Simulation summary

1. crystalline AlW/a-HfO2 stack, with 7 interfacial O atoms per nm²: r²SCAN (remark: a learned potential made the glass) work function of the parted electrode 4.597 eV, unrelaxed work of separation 2.723 J/m²